DFT results

[DFT (PBEsol)] α-cristobalite SiO2(101) with 4.9 single silanols per nm², band of the torsion of OH bonded to B (one mode per cell) at the reacting site before the step B-O-H* + HfCl4 → B-O-HfCl3* + HCl (earlier: BCl3 binds at O-H and loses Cl as HCl, then H2O replaces the grafted group's Cl with OH, releasing HCl (twice)), 1.6 nm² cell (remark: such values missed their lab check in r2SCAN+rVV10): harmonic frequency = 489 1/cm